Computed values

crystal & space group & system & functional & remark & energy difference between A-step and B-step islands (EA − E_B) [meV] & energy of the A-step island relative to the B-step island, per interatomic spacing along the perimeter [meV] \\
\hline
Cu & No. 225 & 10-atom copper nanoislands of triangular shape supported on the (111)-oriented surface, unreconstructed, one layer high on the crystal's own sites, 6×6 cell, one bounded by A steps (square microfacets) and one by B steps (triangular microfacets) & DFT (PBEsol) & not checked against measurements; includes the corners and the periodic images & 76.0 & 5.7 \\